According to hybrid DFT (HSE06), orthorhombic AgCdGaTe₃ (C222₁, #20) has a computed E_g of 1.22 eV.
According to DFT (r2SCAN), monoclinic Co₃Al₂B₂ (P2/m, #10) has a magnetic moment per atom of 0.29 μB per atom.